SrSc2O4 [Fd-3m] | r2SCAN | bulk modulus divided by modulus of rigidity 3.45 | speed of sound (longitudinal) 6.88 km/s | transverse sound velocity 3.15 km/s | Debye sound velocity vD 3.55 km/s | Debye temperature θD 436 K | minimum lattice thermal conductivity 1.3 W/(m K)
ZrPdSi3 [P2/m] | r2SCAN (remark: metallic, and in good metals electrons carry most of the heat) | bulk modulus divided by modulus of rigidity 2.06 | speed of sound (longitudinal) 6.45 km/s | transverse sound velocity 3.50 km/s | Debye sound velocity vD 3.91 km/s | Debye temperature θD 457 K | minimum lattice thermal conductivity 1.2 W/(m K)
BaMgPd2 [R-3m] | r2SCAN (remark: metallic, and in good metals electrons carry most of the heat) | bulk modulus divided by modulus of rigidity 2.03 | speed of sound (longitudinal) 3.41 km/s | transverse sound velocity 1.86 km/s | Debye sound velocity vD 2.08 km/s | Debye temperature θD 211 K | minimum lattice thermal conductivity 0.46 W/(m K)
MnUSe3 [Cmcm] | r2SCAN | bulk modulus divided by modulus of rigidity 2.15 | speed of sound (longitudinal) 3.90 km/s | transverse sound velocity 2.09 km/s | Debye sound velocity vD 2.34 km/s | Debye temperature θD 244 K | minimum lattice thermal conductivity 0.55 W/(m K)
AuScSnSeS2 [Cmcm] | r2SCAN | bulk modulus divided by modulus of rigidity 2.16 | speed of sound (longitudinal) 3.71 km/s | transverse sound velocity 1.99 km/s | Debye sound velocity vD 2.22 km/s | Debye temperature θD 231 K | minimum lattice thermal conductivity 0.52 W/(m K)
Zn2Ni3SbO8 [R-3m] | r2SCAN+U (remark: metallic, and in good metals electrons carry most of the heat) | bulk modulus divided by modulus of rigidity 2.48 | speed of sound (longitudinal) 6.58 km/s | transverse sound velocity 3.37 km/s | Debye sound velocity vD 3.77 km/s | Debye temperature θD 509 K | minimum lattice thermal conductivity 1.5 W/(m K)
ScCu2Zn5 [Immm] | r2SCAN (remark: metallic, and in good metals electrons carry most of the heat) | bulk modulus divided by modulus of rigidity 2.58 | speed of sound (longitudinal) 4.47 km/s | transverse sound velocity 2.26 km/s | Debye sound velocity vD 2.53 km/s | Debye temperature θD 309 K | minimum lattice thermal conductivity 0.84 W/(m K)
Y3Au2Zn9 [Immm] | r2SCAN (remark: metallic, and in good metals electrons carry most of the heat) | bulk modulus divided by modulus of rigidity 2.20 | speed of sound (longitudinal) 4.26 km/s | transverse sound velocity 2.27 km/s | Debye sound velocity vD 2.53 km/s | Debye temperature θD 289 K | minimum lattice thermal conductivity 0.72 W/(m K)
Fe5W(PO4)6 [P1] | r2SCAN+U | bulk modulus divided by modulus of rigidity 3.14 | speed of sound (longitudinal) 7.20 km/s | transverse sound velocity 3.40 km/s | Debye sound velocity vD 3.83 km/s | Debye temperature θD 493 K | minimum lattice thermal conductivity 1.5 W/(m K)
Zr4Zn3Al [P4/mmm] | r2SCAN (remark: metallic, and in good metals electrons carry most of the heat) | bulk modulus divided by modulus of rigidity 2.77 | speed of sound (longitudinal) 4.96 km/s | transverse sound velocity 2.45 km/s | Debye sound velocity vD 2.75 km/s | Debye temperature θD 310 K | minimum lattice thermal conductivity 0.78 W/(m K)
CaMn5Cl12 [C2/m] | r2SCAN+U+rVV10 | bulk modulus divided by modulus of rigidity 1.88 | speed of sound (longitudinal) 3.68 km/s | transverse sound velocity 2.05 km/s | Debye sound velocity vD 2.29 km/s | Debye temperature θD 237 K | minimum lattice thermal conductivity 0.53 W/(m K)
Ca3Cu2Zn2Si4 [Immm] | r2SCAN (remark: metallic, and in good metals electrons carry most of the heat) | bulk modulus divided by modulus of rigidity 1.57 | speed of sound (longitudinal) 5.89 km/s | transverse sound velocity 3.46 km/s | Debye sound velocity vD 3.83 km/s | Debye temperature θD 430 K | minimum lattice thermal conductivity 1.0 W/(m K)